PbSnO3 (space group P4mm)
functional: DFT-PBEsol
lowest zone-center optical phonon frequency (negative if imaginary): -63.26 cm-1
orientationally averaged electronic relative permittivity ε_r,∞: 5.921

Mg2ZnO3 (space group I4/mmm), -0.8% uniaxial strain along [100]
functional: DFT (LDA)
lowest zone-center optical phonon frequency (negative if imaginary): 169.0 cm-1